Formula; System; Functional; Remark; O K-edge XANES peak height (absolute cross section, peak 1 of 4) [Mb]; O K-edge absorption cross section at the 2nd of 4 peaks [Mb]; O K-edge absorption cross section at the 3rd of 4 peaks [Mb]; Cross section at the 4th of 4 maxima in the O K-edge XANES [Mb]
amorphous InGaZnO4; O atom (neighbours Zn at 1.89 Å (which has 4 O), In at 2.22 Å (6 O), In at 2.23 Å (6 O), In at 2.27 Å (6 O)), defect-free, quenched sample 8, 1 eV broadening, energy scale calibrated to ZnO's measured peak; LAK with a full core hole on r2SCAN geometries; "not checked against measurements; a learned potential made the glass"; 1.34; 0.87; 0.49; 0.31